Simulation summary

Compound & Case & Functional & Remark & Log10 of the forward rate constant in s⁻¹ (200 °C, per site at unit coverages) & Log10 of the forward rate constant in s⁻¹ (300 °C, per site at unit coverages) & Log10 of the forward rate constant in s⁻¹ (400 °C, per site at unit coverages) & Log10 of the backward rate constant in s⁻¹ (300 °C, per site at unit coverages) \\
\hline
acac_ad + CH3OH_ad → Hacac_ad + CH3O_ad on the (0001) surface of Ru & Hacac: acetylacetone (enol), acac: acetylacetonate & harmonic transition-state theory on optB88-vdW//rev-vdW-DF2 & the same calculation in rev-vdW-DF2 missed its lab check on barriers & 11.9 & 11.9 & 11.9 & 11.7 \\